Calculated properties

SevenNet-0 (machine-learned potential) predicts that Li2YbGdF8 (space group I-4) has a G_H of 23.48 GPa, an isotropic Young's modulus in the Voigt–Reuss–Hill (VRH) scheme of 63.58 GPa, a C11 of 103.9 GPa, a C12 of 55.45 GPa, a C13 of 56.80 GPa and a C33 of 108.0 GPa. PBEsol+DMFT gives corundum-type V2O3 (strained +3.38% in shear between [0001] and [11-20]) a theoretical E_gap of 0.00 eV. Experimentally, unstrained V2O3 (phase not stated) has a band gap of 0.66 eV (low-temperature insulating phase).